Calculated properties

In7Te10 in R32, Cu substituting for Te (site 4 of 5), 1 in 20 | PET-OMat-S (machine-learned potential) | substitution energy 2.6 eV
Ag3Rb2FrAs2 in R-3m, selenium incorporated on the arsenic sublattice (Se_As), site fraction 1/8 | PET-MAD-S 1.6 (machine-learned potential) | substitution energy -0.7 eV
TiO2-B, erbium incorporated on the titanium sublattice (Er_Ti) (6-fold site), site fraction 1/12 | DFT-r2SCAN | substitution energy 1.6 eV
Ca2LaSe3 in P-3m1, S substituting for Se (next to 3 Ca and 3 La), 1 in 12 | DFT-r2SCAN | substitution energy -0.3 eV
SbAsTe3 in Pnma, chlorine incorporated on the tellurium sublattice (Cl_Te) (next to 1 As and 2 Sb), site fraction 1/24 | vdW-DF (remark: doubtful: it includes the strain energy of another functional's geometry) | substitution energy -0.9 eV
1T-PdTe2, selenium incorporated on the tellurium sublattice (Se_Te), site fraction 1/36 | DFT-HSE06 (remark: doubtful: it includes the strain energy of another functional's geometry) | substitution energy 0.2 eV
rhombohedral graphite (C), substitutional lithium (Li_C), site fraction 1/64 | DFT-HSE06 (remark: doubtful: it includes the strain energy of another functional's geometry) | substitution energy 6.9 eV
ZrGeO4 in I41/a, vanadium incorporated on the germanium sublattice, site fraction 1/8 | DFT-r2SCAN | substitution energy -2.2 eV